Calculated properties

r²SCAN gives beryllium substituting for aluminum (BeAl) in w-AlN a RT width of the acceptor PL band of 0.69 eV.